Calculated properties

rev-vdW-DF2 run on SiH2I2 on Ni-terminated δ-Ni2Si(100) (b < a < c setting) with 2.9 CH2CHCH2 nm⁻² preadsorbed, surface cell area 1.05 nm² (remark: the layer rearranges into a higher form than its reference, and a lower one may exist; it may split as it lands) finished: minimum adsorbate–surface Si–Ni distance = 2.20 Å, minimum adsorbate–surface H–Ni distance = 1.57 Å, minimum adsorbate–surface I–Ni distance = 2.56 Å, maximum I-Si bond length within the adsorbate = 2.63 Å, maximum Si-H bond length within the adsorbate = 1.78 Å
PBE0-D3(BJ)/SMD//B3LYP-D4 with no outer waters run on the aqueous equilibrium [WO(OH)3(H2O)2] + C3H4O4 ⇌ [WO(C3H2O4)(OH)(H2O)2] + 2 H2O, ligand, in any protonation state: malonate (remark: not checked against measurements, and ωB97M-V/SMD's mean absolute error on binding constants is 9.3 log units) finished: log K at 25 °C = 6.8
rev-vdW-DF2 run on α-cristobalite SiO2(101) with 4.9 single silanols per nm², band of the antisymmetric Si-O stretch of O bonded to two Si (one mode per cell) at the reacting site before the step O-SiMe3* + [AlMe2(OiPr)]2 → O-Al2Me3(OiPr)2* + SiMe4 (earlier: SiMe3(NMe2) binds at O-H and loses NMe2 as HNMe2), 1.6 nm² cell (remark: such values missed their lab check in r2SCAN+rVV10) finished: harmonic normal-mode frequency = 1042 cm⁻¹
PBEsol on rescaled r²SCAN geometries run on Ni1 Si1 (Pnma, no. 62), O–O complex, with each O sitting off-centre in its own Ni vacancy,, MnP prototype, 96 atoms in the defect-free supercell (remark: not checked against measurements; may include binding to the vacancy beside O; the two sharing one site, which wasn't tried, may be lower; only an order of magnitude, with no vibrational entropy) finished: equilibrium log₁₀[c_pair/(c1 c2)] in dilute solution at 100 °C (c1 and c2 for unpaired atoms, all concentrations per host atom) = 21.0, equilibrium log₁₀[c_pair/(c1 c2)] in dilute solution at 400 °C (c1 and c2 for unpaired atoms, all concentrations per host atom) = 11.9
a mean-field microkinetic model on r²SCAN+rVV10//rev-vdW-DF2 (worse than guessing on published processes) run on thermal ALD of TiSi on Si-terminated TiSi(210) (axes b < c < a) from Ti(CH3)2Cp2, then SiH3Cl, doses: 10 Pa for 2 s then 100 Pa for 10 s, with 5 s purges (remark: this model missed its lab check; growth from the precursor alone may be false; the model has no sink for the precursor's carbon, so any that stays limits growth; no growth of TiSi, with solid SiC favoured; that may be false, as this functional puts deposition too far uphill) finished: net per-cycle Si growth at 400 °C = 0.00 atoms/nm², net per-cycle Ti growth at 400 °C = 0.00 atoms/nm²
DFT-r2SCAN run on amorphous In2O3, O atom (bonded to 4 In; 2.91 Å from the defect) at an O vacancy holding two H (charge +2; as one H on metal and a hydroxyl; the missing O was bonded to 3 In; nearest metals In at 2.2 Å, In at 2.3 Å, In at 2.4 Å, In at 3.2 Å and In at 3.2 Å) (remark: not checked against measurements; a learned potential made the glass; without the cell's charged background, about 0.2 eV higher per unit of positive charge; with the core hole its sign may differ) finished: initial-state O 1s binding energy relative to the average for oxygen in the defect-free film = 0.41 eV, initial-state ΔBE(O 1s) vs. the same atom without the defect = 0.14 eV
HSE06//r²SCAN+rVV10 run on hydroxylated monoclinic HfO2(001), with 7.6 bridging OH per nm², after adsorbing 0.9 HCl per nm², 1.05 nm² cell finished: change in vacuum level on surface modification, aligned to the potential in the slab interior = -0.04 eV
PBEsol at r²SCAN's lattice run on monoclinic ZrO2 (P21/c), Cl on O's site next to interstitial H, charge -1, at a 3-fold site of O, C1 symmetry, local vibrational mode: the 2nd highest of 3 finished: harmonic vibrational frequency (72-site supercell, single k-point) = 1123 cm⁻¹
r²SCAN+rVV10 run on Mg/Hf co-substituted wurtzite Al0.67Sc0.33N with cation-site fractions of 4.17% Mg and 4.17% Hf, 0 GPa, one Al28Sc16Hf2Mg2N48 quasirandom supercell, lowest of the unconstrained ferroelectric switching paths found, 48 formula units finished: cell volume per cation at the saddle point = 22.38 Å³, axial ratio c/a at the transition state = 1.251, calculated VBM–CBM gap (at the transition state) = 1.77 eV
DFT-PBEsol run on grain boundary diffusion of Ru along the Σ3(111)[1-10] symmetric tilt boundary of fcc Ir (remark: the same calculation in r2SCAN missed its lab check; not relaxed in its magnetic state) finished: activation energy in the easiest direction minus the bulk value = -0.79 eV, difference between grain-boundary and bulk activation energies plus segregation energy (lowest-barrier direction) = -0.83 eV
rev-vdW-DF2 run on amorphous InGaZnO4 with 6.9 OH per nm², band of the Ga-O stretch of O bonded to Ga and Si (mixed with the Si-O stretch of O bonded to Ga and Si; symmetric Si-C stretch of CH3 bonded to Si; one mode per cell) at the reacting site after the step O-H* + SiMe3(NMe2) → O-SiMe3* + HNMe2, 1.2 nm² cell (remark: not checked against measurements; one small patch, and a learned potential made the glass; the product may have lower forms) finished: per-cell infrared absorption intensity for light polarized normal to the surface = 8.7 km/mol
DFT-r2SCAN run on amorphous oxide of In and Ga in the atomic ratio 1:1, O atom (bonded to 2 In and 1 Ga; 3.64 Å from the defect) at interstitial H (charge +1; as a hydroxyl; nearest metals Ga at 2.5 Å, In at 2.6 Å, In at 2.9 Å, Ga at 3.1 Å and Ga at 3.2 Å) (remark: not checked against measurements; a learned potential made the glass; without the cell's charged background, about 0.2 eV higher per unit of positive charge; with the core hole its sign may differ) finished: initial-state O 1s binding energy relative to the average for oxygen in the defect-free film = 0.22 eV, initial-state ΔBE(O 1s) vs. the same atom without the defect = 0.01 eV
HSE06 ΔSCF on r²SCAN+rVV10 geometries run on hydroxylated α-Al2O3(0001), with 5.1 terminal OH and 5.1 bridging OH per nm², surface Al atom (bonded to 4 O, and to N of the adsorbate; 1.6 Å below the adsorbate-free surface's top heavy atom) beside intact adsorbed aniline, coverage 0.73 per nm² (remark: at best metastable, as a reacted form is lower; a bond of the surface opens) finished: Al 2p3/2 relative binding energy (substrate line set to zero) = 0.60 eV
transition-state theory on rev-vdW-DF2//r²SCAN+rVV10 run on Ge(111), with one H on each top Ge atom, etch step (*Ge)GeH3 + *Ge-H → *Ge + *Ge + GeH4(g) (GeH4 leaving, with a neighbour's H; once the site has reacted with 2 H2), 1.25 nm² cell (remark: r2SCAN+rVV10 missed its lab check on barriers) finished: common logarithm of the barrier-crossing rate coefficient in s⁻¹ at 25 °C = -1.1, common logarithm of the barrier-crossing rate coefficient in s⁻¹ at 250 °C = 5.3, common logarithm of the barrier-crossing rate coefficient in s⁻¹ at 600 °C = 8.7
r²SCAN ΔSCF run on zinc blende CdTe, antimony-for-cadmium substitution, charge +1, atom: Cd with 4 Te at 2.82 to 2.89 Å, 4.7 Å from the defect (remark: such values missed their lab check, which had only other elements) finished: Cd 3d binding energy shift with respect to the pristine bulk = 0.29 eV, initial-state contribution to the Cd 3d core-level shift relative to the perfect crystal = 0.31 eV, final-state contribution to the Cd 3d core-level shift relative to the perfect crystal = -0.02 eV
LAK on r²SCAN geometries run on amorphous 5:1:6 indium-gallium-zinc oxide, O atom (bonded to 2 In and 2 Zn at 1.94 to 2.25 Å), quenched, defect-free, sample ID 7 (remark: such values missed their lab check; a learned potential made the glass) finished: C_Q(¹⁷O) = -3.16 MHz
r²SCAN+rVV10//rev-vdW-DF2 run on the reaction Al(C2H5)3* → Al(C2H5)2* + C2H5* on Al-terminated γ-TiAl(110) precovered with 17.5 F per nm², 1.37 nm² cell (remark: the same calculation in rev-vdW-DF2 missed its lab check on clean surfaces' barriers; the layer has a lower arrangement that the search missed; the barrier may be too high, as the path starts above the reactants' lowest state; the surface itself rearranges; the search may have missed a lower arrangement of the layer; may include a further rebuilding of the surface; any barrier to entering the layer is left out; the slab's lower magnetic state isn't used) finished: ETS − E(gas-phase reactant) = -0.43 eV
HISS run on rutile GeO2 (P42/mnm, no. 136), mercury-for-germanium substitution, spin state with total moment 2 μB for defect charge 0 and 1 μB for defect charge -1 (remark: such barriers missed their lab check, and real ones can be far lower) finished: Marcus barrier for electron capture in charge state 0 = 1.07 eV, classical hole trapping barrier from configuration-coordinate potential energy curves, defect charge -1 before capture = 0.48 eV, hole capture barrier from Marcus theory (initial charge state -1) = 0.38 eV
LAK on r²SCAN geometries run on amorphous oxide of Ga and Zn in the atomic ratio 1:5, O atom (bonded to 1 Ga and 3 Zn at 1.93 to 2.07 Å), quenched, defect-free, sample ID 6 (remark: such values missed their lab check; a learned potential made the glass) finished: C_Q(¹⁷O) = 2.25 MHz
DD-PBE0 on HSE06 geometries run on wurtzite ZnO, vacancy–silver complex (Vac(Zn)–Ag(Zn)), charge 0, spin 1/2, about Cs symmetry, nucleus: Ag with 4 O at 1.89 to 2.29 Å, part of the defect, 4.58 Å from the atom with the most spin (remark: transition-metal guests' couplings missed their lab check) finished: ¹⁰⁷Ag isotropic hyperfine parameter A_iso = -0.25 MHz, anisotropic ¹⁰⁷Ag hyperfine constant b (A∥ = a + 2b) = -0.03 MHz
DFT-r2SCAN run on diamond cubic Si (Fd-3m, no. 227), silicon–germanium complex (Si(i)–Ge(Si)), spin state with total moment 1 μB for defect charge +1 and 0 μB for defect charge 0, metastable form of the defect at charge 0 (remark: one charge is never the lowest (negative U); it has rearranged away from the named sites; such energies were too low in their lab check) finished: vertical emission energy for radiative electron capture at charge state +1 = 0.12 eV, E_abs for electron photoemission to the conduction band from q = 0 (vertical) = 0.65 eV, Eem for hole capture at q = 0 (vertical, if radiative) = 0.12 eV, vertical absorption energy for exciting a valence band electron to the defect at charge +1 = 0.66 eV
rev-vdW-DF2 run on subsurface B migration toward the (111) surface of Mo, from the preferred subsurface site in the top 2.15 Å to the preferred adsorption site, at 1.9 B atoms per nm² (remark: not checked against measurements; a host atom moved far off its site; a whole plane shifted sideways, so it may depend on the slab's size) finished: overall ΔE‡ (no ZPE correction) = 1.50 eV, zero-point energy correction to the barrier = 0.01 eV, kinetic prefactor (300 °C) = 3e+12 s⁻¹
rev-vdW-DF2//r²SCAN+rVV10 run on Ni(111) at a terrace loading of 1.2 Cl/nm², etch step *NiCl + *Cl → NiCl2(g) (the Ni is an adatom, and takes Cl from the terrace), 0.83 nm² surface cell (remark: not checked against measurements) finished: reaction energy excluding product desorption = -0.15 eV
HISS run on N-for-O substitution in amorphous Ga-Zn oxide with 1 Ga to every 1 Zn, O site, originally CN = 4 with r(Ga–O) = 1.85, 1.89 Å and r(Zn–O) = 2.12, 2.25 Å (remark: a learned potential made the glass; not checked against measurements, and a related check on crystals missed; one site in one model) finished: (+/−) transition level below the conduction band = 2.04 eV, (+/−) transition level above the valence band = 1.72 eV